Computed values

Q: What does r²SCAN give for CuHfF$_6$ (#12)?
A: The magnitude of the spin contribution to the copper magnetic moment in the presence of SOC is 0.81 μ_B.